Computed values

Crystal  Space group  System  Functional  Result
Cr₂GaC  R3m  (112̄0) facet, film 7.1 angstroms in thickness  DFT (PBEsol)  work function φ 4.18 eV
Ba₃PtO₄  I4/mmm  -  HSEsol  calculated largest spacing between adjacent energy levels near the Fermi level 3.022 eV; calculated energy of the lowest unoccupied state relative to the highest occupied state 3.022 eV
ordered In₀.₅Al₀.₅S  C2  (100) facet, film 10.0 angstroms in thickness  DFT (PBEsol)  ionization energy 4.78 eV
ZrTaC₂  C2/m  (010) facet, film 8.0 angstroms in thickness  DFT (r2SCAN)  surface energy 3.40 J m⁻²